InGaO<sub>3</sub> (R3c, #161) by MACE-MPA-0+D3(BJ) (machine-learned potential) → energy of mixing from Ga2O3 and In2O3 in the R-3c structure 20.37 meV/atom